## dissociative electron ionisation of an isolated (CF3)2CHOH molecule into CF3CHOH⁺, neutral CF3 and 2 outgoing electrons, parent molecule: hexafluoroisopropanol
CCSD(T)//ωB97X-D3(BJ) results
thermodynamic threshold energy at 0 K: 12.07 eV

## clean W(110) surface versus an a-SiO2 surface with 4.1 OH groups per nm², initial uptake of HfCl4 after the inhibitor butyl(dimethylamino)dimethylsilane (100 Pa; a layer with a one-molecule gap in each cell wherever it stays), 10 Pa precursor partial pressure
transition-state theory on optB88-vdW//r2SCAN+rVV10 (no better than guessing on published processes) results
remark: r2SCAN+rVV10 missed its lab check on sticking probabilities; first steps on ideal surfaces, not a film's selectivity; one patch of a glass that a learned potential made; the slab has a lower form; this approach missed its lab check on selectivity; uptake on SiO2 may be too high; uptake on W(110) is rough
log10 of the ratio of the uptake rate on W(110) to that on SiO2 at 150 °C: 0.0
log10 of the ratio of the uptake rate on W(110) to that on SiO2 at 250 °C: -0.2
log10 of the ratio of the uptake rate on W(110) to that on SiO2 at 350 °C: -0.3